formula	symmetry	case	theory	remark	result
diamond cubic elemental silicon	Fd-3m	substitutional Ag atom (AgSi), charge 0, spin 1/2, about Cs symmetry, nucleus: Si with 4 Si at 2.34 to 2.36 Å, 6.73 Å from the atom with the most spin, mean of 3 alike	DD-PBE0 on HSE06 geometries	not the lowest state that a search found; not HSE06's ground state; may be spin-contaminated; sensitive to the k-mesh	∫(ρ↑ − ρ↓) dV over the atom's Voronoi cell -0.026 electrons
monoclinic HfO2	P21/c	F on O's site next to a vacancy of O, charge 0, spin 1/2, on the O site with 4 Hf at a mean 2.20 Å and the O site with 3 Hf at a mean 2.08 Å, about C1 symmetry, nucleus: Hf with 7 O at 2.04 to 2.26 Å, 5.75 Å from the atom with the most spin	PBEsol on HSE06 geometries	-	∫(ρ↑ − ρ↓) dV over the atom's Voronoi cell 0.013 electrons
4H-SiC	P63mc	vacancy of C, 4H polytype, charge -1, spin 1/2, on the quasi-cubic site of C, about Cs symmetry, nucleus: Si with 3 C at 1.88 to 1.93 Å, with the most spin, mean of 2 alike	HSE06	-	∫(ρ↑ − ρ↓) dV over the atom's Voronoi cell 0.232 electrons; Ns↑ − Ns↓ in the atom's PAW sphere 0.033 electrons; l = 1 component of the spin population in the atom's PAW sphere 0.083 electrons; Nd↑ − Nd↓ in the atom's PAW sphere 0.004 electrons
β-trisilicon tetranitride	-	interstitial Ta (Ta_i), charge +1, spin 1, about S6 symmetry, nucleus: Si with 4 N at 1.72 to 1.76 Å, 3.48 Å from the atom with the most spin, mean of 6 alike	r2SCAN on HSE06 geometries	-	∫(ρ↑ − ρ↓) dV over the atom's Voronoi cell 0.005 electrons